According to HSE06 hybrid DFT, tantalum incorporated on the titanium sublattice (Ta_Ti) (site 3 of 3) in Ti3VAl2C2 (space group P-3m1, no. 164) (with 5.56% tantalum) has an electronic DOS in a window of about ±0.4 eV centered on the Fermi energy of 0.298 states/eV per atom.